α-quartz silica, Al substituting for Si complexed with the H interstitial, charge +1, spin 1/2, about C1 symmetry, nucleus: O with 1 Si at 1.61 Å and 1 Al at 1.69 Å, 2.65 Å from the atom with the most spin by HSE06 (remark: HSE06, which gave the structure, may spread the hole too far) => smallest-magnitude principal value of the ¹⁷O hyperfine tensor 24.6 MHz, principal component of A(¹⁷O) with the second-largest magnitude 25.4 MHz, ¹⁷O A-tensor eigenvalue of largest magnitude -95.8 MHz, core contribution to the ¹⁷O Fermi contact term 33.8 MHz